First-principles data

compound	symmetry	case	theory	remark	result
hexagonal lanthanum oxide	-	cobalt atom occupying a lanthanum lattice site, charge -1, spin 3/2, about C3v symmetry, nucleus: O with 1 Co at 2.08 Å and 4 La at 2.33 to 3.24 Å, 2.08 Å from the atom with the most spin	DD-PBE0 on HSE06 geometries	-	isotropic ¹⁷O hyperfine constant A_iso -11.3 MHz; electron–nuclear dipolar coupling constant T for ¹⁷O (A∥ = A_iso + 2T) -2.89 MHz; quadrupolar coupling constant χ of oxygen-17 -2.71 MHz; net unpaired spin inside the atomic Voronoi polyhedron 0.057 electrons
monoclinic HfO2	P21/c	F on O's site next to Y on Hf's site, charge +1, spin 1/2, on the O site with 3 Hf at a mean 2.08 Å, about C1 symmetry, nucleus: O with 2 Hf at 2.13 to 2.15 Å and 1 Y at 2.40 Å, with the most spin	PBEsol on HSE06 geometries	-	isotropic ¹⁷O hyperfine constant A_iso -19.2 MHz; electron–nuclear dipolar coupling constant T for ¹⁷O (A∥ = A_iso + 2T) -66.4 MHz; quadrupolar coupling constant χ of oxygen-17 -7.39 MHz; net unpaired spin inside the atomic Voronoi polyhedron 0.454 electrons
alpha-quartz silica	P3₂21	sulfur–copper defect pair (S_O–Cuᵢ), charge 0, spin 1/2, about C1 symmetry, nucleus: O with 2 Si at 1.62 to 1.63 Å, 4.48 Å from the atom with the most spin	DD-PBE0 on HSE06 geometries	this charge is never the stable one	isotropic ¹⁷O hyperfine constant A_iso -5.54 MHz; electron–nuclear dipolar coupling constant T for ¹⁷O (A∥ = A_iso + 2T) -2.08 MHz; quadrupolar coupling constant χ of oxygen-17 -5.08 MHz; net unpaired spin inside the atomic Voronoi polyhedron 0.014 electrons
monoclinic zirconia	-	nickel atom occupying a zirconium lattice site, charge +1, spin 1/2, about C1 symmetry, nucleus: O with 1 Ni at 1.85 Å and 2 Zr at 2.10 to 2.17 Å, 2.56 Å from the atom with the most spin	DD-PBE0 on HSE06 geometries	a lower, rearranged state exists	isotropic ¹⁷O hyperfine constant A_iso -8.28 MHz; electron–nuclear dipolar coupling constant T for ¹⁷O (A∥ = A_iso + 2T) -7.85 MHz; quadrupolar coupling constant χ of oxygen-17 -7.86 MHz; net unpaired spin inside the atomic Voronoi polyhedron 0.039 electrons
monoclinic gallium oxide	-	lead atom occupying a gallium lattice site, charge 0, spin 1/2, on the Ga site with 6 O at a mean 2.00 Å, about Cs symmetry, nucleus: O with 2 Ga at 1.81 Å and 1 Pb at 2.19 Å, 2.19 Å from the atom with the most spin	PBEsol on HSE06 geometries	this charge is never the stable one	isotropic ¹⁷O hyperfine constant A_iso -101 MHz; electron–nuclear dipolar coupling constant T for ¹⁷O (A∥ = A_iso + 2T) -13.7 MHz; quadrupolar coupling constant χ of oxygen-17 6.40 MHz; net unpaired spin inside the atomic Voronoi polyhedron 0.096 electrons
α-alumina	-	calcium atom occupying an aluminum lattice site, charge 0, spin 1/2, about C1 symmetry, nucleus: O with 3 Al at 1.86 to 1.96 Å, 1 O at 2.12 Å and 1 Ca at 2.15 Å, with the most spin	HSE06	-	isotropic ¹⁷O hyperfine constant A_iso -68.9 MHz; electron–nuclear dipolar coupling constant T for ¹⁷O (A∥ = A_iso + 2T) -76.9 MHz; quadrupolar coupling constant χ of oxygen-17 -7.21 MHz; asymmetry parameter η 0.24; net unpaired spin inside the atomic Voronoi polyhedron 0.461 electrons; N_s↑ − N_s↓ in the atom's PAW sphere 0.012 electrons
cubic yttrium oxide	-	nitrogen–vacancy defect pair (N_O–v_Y), charge -1, spin 1/2, on the Y site with 6 O at a mean 2.28 Å, about C1 symmetry, nucleus: O with 1 N at 1.38 Å and 2 Y at 2.37 to 2.44 Å, 1.38 Å from the atom with the most spin	PBEsol on HSE06 geometries	this charge is never the stable one	isotropic ¹⁷O hyperfine constant A_iso -10.9 MHz; electron–nuclear dipolar coupling constant T for ¹⁷O (A∥ = A_iso + 2T) -38.5 MHz; quadrupolar coupling constant χ of oxygen-17 -10.6 MHz; net unpaired spin inside the atomic Voronoi polyhedron 0.231 electrons
HfZrO4	Pc	Zn on Hf's site, polar orthorhombic phase, Hf and Zr in alternate (001) planes, charge -1, spin 1/2, about C1 symmetry, nucleus: O with 2 Hf at 2.02 to 2.22 Å and 1 Zr at 2.17 Å, 2.59 Å from the atom with the most spin	r2SCAN on HSE06 geometries	this charge is never the stable one; in a test radical the isotropic part was over 25% off the all-electron value	isotropic ¹⁷O hyperfine constant A_iso -18.5 MHz; electron–nuclear dipolar coupling constant T for ¹⁷O (A∥ = A_iso + 2T) -16.1 MHz
bixbyite In2O3	Ia-3	Mg on In's site next to Mg on In's site, charge -1, spin 1/2, on the In site with 6 O at a mean 2.18 Å and the In site with 6 O at a mean 2.19 Å, about C1 symmetry, nucleus: O with 3 In at 2.14 to 2.20 Å and 1 Mg at 2.18 Å, 2.8 Å from the atom with the most spin	HSE06	this charge is never the stable one	isotropic ¹⁷O hyperfine constant A_iso -4.67 MHz; electron–nuclear dipolar coupling constant T for ¹⁷O (A∥ = A_iso + 2T) -7.10 MHz; quadrupolar coupling constant χ of oxygen-17 3.75 MHz; asymmetry parameter η 0.69; net unpaired spin inside the atomic Voronoi polyhedron 0.038 electrons; N_s↑ − N_s↓ in the atom's PAW sphere 0.001 electrons
rutile germanium dioxide	-	technetium atom occupying a germanium lattice site, charge 0, spin 3/2, about D2h symmetry, nucleus: O with 3 Ge at 1.88 to 1.91 Å, 3.93 Å from the atom with the most spin, mean of 8 alike	PBEsol on HSE06 geometries	-	isotropic ¹⁷O hyperfine constant A_iso -0.95 MHz; electron–nuclear dipolar coupling constant T for ¹⁷O (A∥ = A_iso + 2T) -0.30 MHz; quadrupolar coupling constant χ of oxygen-17 7.78 MHz; net unpaired spin inside the atomic Voronoi polyhedron 0.003 electrons
tetragonal rutile tin dioxide	-	ruthenium atom occupying a tin lattice site, charge +1, spin 3/2, about D2h symmetry, nucleus: O with 3 Sn at 2.04 to 2.08 Å, 3.79 Å from the atom with the most spin, mean of 4 alike	PBEsol on HSE06 geometries	-	isotropic ¹⁷O hyperfine constant A_iso -3.37 MHz; electron–nuclear dipolar coupling constant T for ¹⁷O (A∥ = A_iso + 2T) -0.84 MHz; quadrupolar coupling constant χ of oxygen-17 6.65 MHz; net unpaired spin inside the atomic Voronoi polyhedron 0.021 electrons
rutile TiO2	P42/mnm	Ir on Ti's site, charge +3, spin 1, about D2h symmetry, nucleus: O with 1 Ir at 1.89 Å and 2 Ti at 2.10 Å, 1.89 Å from the atom with the most spin, mean of 2 alike	DD-PBE0 on HSE06 geometries	the ground state is unsure	isotropic ¹⁷O hyperfine constant A_iso 3.97 MHz; electron–nuclear dipolar coupling constant T for ¹⁷O (A∥ = A_iso + 2T) 10.8 MHz; quadrupolar coupling constant χ of oxygen-17 3.63 MHz; net unpaired spin inside the atomic Voronoi polyhedron -0.067 electrons